Computed values

1. beta-Si3N4 (space group #176), Fe_i: HSE06 (remark: this charge state isn't settled) dNN(Fe–N) at q = +2 2.37 Å, dNN(Fe–N) at q = 0 2.45 Å, dNN(Fe–N) at q = -3 2.08 Å